amorphous SiO2 with 4.1 OH per nm², band of the Si-O stretch of OH bonded to Si (mixed with the motion of the slab's own bonds; the lower in wavenumber of 2 such; one mode per cell) at the reacting site before the step O-H* + O-SiMe2(NMe2)* → (O)2SiMe2* + HNMe2 (earlier: SiMe2(NMe2)2 binds at O-H and loses NMe2 as HNMe2), 1.5 nm² cell; r2SCAN+rVV10 (remark: one small patch, and a learned potential made the glass); mean length of the bonds involved in the stretch 1.630 Å; Cartesian interatomic force constant along the bond 25.8 eV/Å²; weight of the assigned motion in the band 71 %
gas-phase dissociative electron attachment e⁻ + Te(NH2)(NEtMe) → Te(NH2)⁻ + NEtMe; ωB97M-V//ωB97X-D3(BJ) (remark: not checked against measurements); thermodynamic threshold energy at 0 K 0.25 eV
C in Fd-3m, interstitial H, net spin 0 μB at charge +1 and 1 μB at charge 0; r²SCAN (remark: this method missed its lab check); (+/0) defect level above the top of the valence band 0.97 eV; (+/0) defect level below the bottom of the conduction band 3.39 eV
amorphous InGaZnO4 generated with a cooling rate of 3 K/ps, O atom (bonded to 2 Ga and 1 Zn; 2.84 Å from the defect) at an O vacancy holding one H (charge +1; as H on metal; the missing O was bonded to 1 In, 1 Ga and 2 Zn; nearest metals Ga at 1.9 Å, Zn at 2.1 Å, Zn at 2.5 Å, In at 2.6 Å and Ga at 3.5 Å); LAK on r2SCAN geometries (remark: such values missed their lab check; a learned potential made the glass); ¹⁷O quadrupole coupling constant (C_Q) 3.71 MHz
hydroxylated (-111) surface of monoclinic ZrO2, with 4.5 bridging OH groups per nm², bis(ethylcyclopentadienyl)ruthenium adsorbed on a full inhibitor layer of acetic acid (bound by AcOH + OH* → C2H3O2* + H2O; 4.5 per nm²), less one molecule per cell,, surface cell area 1.33 nm²; r2SCAN+rVV10; minimum C(molecule)–Zr(surface) distance 2.99 Å; h(Ru) of the precursor above the uppermost heavy atom of the unperturbed layer 1.0 Å; q_Bader of the adsorbed molecule 0.03 e
gas-phase reaction ZrH(OMe)3 → ZrH(OMe)2 + OMe; ωB97M(2)//PBE0-D3(BJ) (remark: not checked against measurements); bond dissociation enthalpy at 298 K 498.7 kJ mol⁻¹
amorphous In2O3, In atom (bonded to 4 O; 3.92 Å from the defect) at interstitial H (charge +1; as a hydroxyl; nearest metals In at 2.7 Å, In at 2.7 Å, In at 2.7 Å, In at 2.8 Å and In at 2.9 Å); HSE06 on r2SCAN geometries (remark: such values missed their lab check, which had only other elements; a learned potential made the glass); C_Q(¹¹⁵In) 102 MHz
ZrCp(NMe2)3 adsorbed on bare W(110), intact molecule, surface coverage 0.88 nm^-2; rev-vdW-DF2 (remark: the same calculation in r2SCAN+rVV10 missed its lab check); adsorption energy (negative if bound) -3.33 eV